Task: estimate the RPBE ΔSCF on r²SCAN+rVV10 geometries result for a C atom (bonded to 2 H, N and C; C-N 1.46 Å, C-C 1.53 Å; one of 3 alike) of intact adsorbed Hf(NEtMe)4 on Ru(0001) slab with an ordered (2×2) overlayer of O adatoms in threefold hcp positions (¼ monolayer) (coverage 0.57 per nm²) (remark: its lab check passed, but had no case like this; the hole is probably overscreened in this small cell; a charge-transfer final state, so the main line may lie higher).
Answer: core-level C 1s binding energy (from the Fermi level, calibrated to one measured line) 286.12 eV

Task: estimate the PBEsol ΔSCF on r²SCAN+rVV10 geometries result for a C atom (in C2H6Ga; bonded to 3 H and Ga, and to Ta of the surface) of the adsorbed product of the step GaMe3 → GaMe2* + Me* on bare Ta(110) surface (coverage 0.81 per nm²) (remark: its lab check passed, but had no case like this; the product may have lower forms).
Answer: core-level C 1s binding energy (from the Fermi level, calibrated to one measured line) 283.73 eV